DFT results

| Formula | Symmetry | Method | Remark | Onset of direct absorption at 1 per μm [eV] | Calculated onset above band gap [eV] | Onset of direct absorption at 10 per μm [eV] | Direct absorption at 589 nm [per μm] | Efficiency of an ideal solar cell 0.5 μm thick by direct absorption [%] |
|---|---|---|---|---|---|---|---|---|
| CsFe(SO4)2 | No. 147 | r²SCAN+U shifted to the HSE06 gap | - | 3.83 | 0.11 | 3.91 | 0.00 | 0.3 |
| BiMgPaO6 | No. 149 | r²SCAN shifted to the HSE06 gap | - | 3.44 | 0.16 | 4.28 | 0.00 | 1.3 |
| La(OH)S | No. 11 | r²SCAN shifted to the HSE06 gap | - | 4.02 | 0.32 | 4.30 | 0.00 | 0.0 |
| KReF8 | No. 129 | r²SCAN shifted to the HSE06 gap | - | 4.05 | 0.42 | 4.69 | 0.00 | 0.1 |
| C2H8N2O3 | No. 33 | r²SCAN+rVV10 shifted to the HSE06 gap | - | 5.70 | 0.05 | 7.02 | 0.00 | 0.0 |
| Ra(IO3)2 | No. 15 | r²SCAN shifted to the HSE06 gap | - | 5.18 | 0.09 | 5.26 | 0.00 | 0.0 |
| KNaTiF6 | No. 149 | r²SCAN shifted to the HSE06 gap | - | 7.35 | 0.03 | 7.64 | 0.00 | 0.0 |
| KGd(SO4)2·H2O | No. 14 | r²SCAN shifted to the HSE06 gap | - | 7.47 | 0.02 | 9.82 | 0.00 | 0.0 |
| CsCaI2Cl | P4/mmm | r²SCAN shifted to the HSE06 gap+SOC | - | 5.01 | 0.20 | 5.62 | 0.00 | 0.0 |
| C12H32N2O9 | No. 5 | r²SCAN+rVV10 shifted to the HSE06 gap | - | 6.96 | 0.18 | 7.93 | 0.00 | 0.0 |
| KTlZn2Cl8 | No. 12 | r²SCAN+rVV10 shifted to the HSE06 gap | - | 2.84 | 0.06 | 3.46 | 0.00 | 6.2 |
| C16H2Br2F10N4 | P-1 | r²SCAN+rVV10 shifted to the HSE06 gap | - | 2.78 | 0.03 | 2.79 | 0.00 | 7.3 |
| InGeF3 | No. 8 | r²SCAN+rVV10 shifted to the HSE06 gap | - | 3.92 | 0.74 | 4.66 | 0.00 | 0.9 |
| CsSc2F7 | No. 65 | r²SCAN shifted to the HSE06 gap | - | 8.56 | 0.63 | 8.99 | 0.00 | 0.0 |
| BaZn2(BO3)2 | No. 19 | r²SCAN shifted to the HSE06 gap | - | 5.65 | 0.44 | 6.73 | 0.00 | 0.0 |
| Mg3Ga2Br8 | No. 12 | r²SCAN+rVV10 shifted to the HSE06 gap | - | 4.12 | 0.09 | 4.59 | 0.00 | 0.0 |
| C15H12N2O | No. 2 | r²SCAN+rVV10 shifted to the HSE06 gap | - | 3.50 | 0.01 | 3.78 | 0.00 | 1.3 |
| Cs3Tm2BiTe6 | No. 12 | r²SCAN+rVV10 shifted to the HSE06 gap | 4f levels left out | 2.95 | 0.37 | 3.00 | 0.00 | 4.5 |
| C11H16N2O5S | P-1 | r²SCAN+rVV10 shifted to the HSE06 gap | - | 3.12 | 0.09 | 3.44 | 0.00 | 3.1 |
| K2BaUF8 | I-4m2 | r²SCAN+U shifted to the HSE06 gap | - | 6.63 | 3.17 | 6.90 | 0.00 | 0.0 |
| Fr4KF5 | I4/m | r²SCAN shifted to the HSE06 gap | - | 6.73 | 0.34 | 7.79 | 0.00 | 0.0 |
| BaMgH3F | No. 63 | r²SCAN shifted to the HSE06 gap | - | 3.91 | 1.21 | 4.59 | 0.00 | 0.3 |
| RbBa2P5O15 | No. 7 | r²SCAN shifted to the HSE06 gap | - | 7.98 | 0.84 | 8.90 | 0.00 | 0.0 |
| Cs3FeO3 | P21/c | r²SCAN+U shifted to the HSE06 gap | - | 3.73 | 0.19 | 4.13 | 0.00 | 0.6 |